Within RPBE, an individual rhenium atom on otherwise adsorbate-free NiSi(010) (Pnma indexing, smallest lattice constant b) (remark: the same calculation in r2SCAN+rVV10 missed its lab check on metal adatoms; probably depends on the cell's size; the thin slab distorts; the surface is metastable, as it has a lower form) is found to have an E_ads (vs. isolated atom, negative = bound) of -6.172 eV.

An N atom (in C2H8N, which has no bond to the surface; bonded to 2 H and 2 C; donating 2 H bonds to O) of reacted HNMe2 (turned into C2H8N (with H from the slab, with no bond to the surface)) on (3OH + H2O)/AlN(0001) with one adsorbate on each top-layer Al (coverage 1.00 per nm²) was studied in r²SCAN+rVV10 (remark: the slab has an unscreened polarization field; the surface is metastable, as it has a lower form; other products may be lower), where its shortest N–H bond length equals 1.04 angstrom, its longest N–H bond length equals 1.09 angstrom, its d(N–C) equals 1.47 angstrom, its shortest donated H···O hydrogen-bond length equals 1.49 angstrom and its height z (z = 0 at the top heavy atom of the adsorbate-free surface) equals 1.9 angstrom.